First-principles data

(10-10) trigonal Mg2ZnO3 surface (space group P-3m1), d_slab = 5.2 Å; DFT-PBE; ionization potential (IP): 5.66 eV
(11-20) trigonal InGaAlP3 surface (space group P3m1), d_slab = 7.9 Å; HSE06@PBE; ionization potential (IP): 5.91 eV
(100) orthorhombic SrI2 surface (space group Pnma), d_slab = 12.6 Å; DFT-PBE; ionization potential (IP): 6.32 eV
(010) monoclinic ordered Ga0.75Al0.25As surface (space group Cm), d_slab = 6.1 Å; DFT-PBE; ionization potential (IP): 5.35 eV
(11-20) layered α-LiAlO2 surface, d_slab = 5.6 Å; rSCAN; ionization potential (IP): 6.29 eV
CdI2-type NiO2, nanosheet, 1-layer-thick film; PBE+D3(BJ); ionization potential (IP): 8.18 eV
In3GaTe4 (space group Pm), sheet, 1 layer; r²SCAN+D3(BJ) (remark: doubtful); ionization potential (IP): 5.66 eV
rhombohedral GeSb2Se4 (space group R3m), nanosheet, 1-layer-thick film; rev-vdW-DF2 (remark: doubtful); ionization potential (IP): 5.81 eV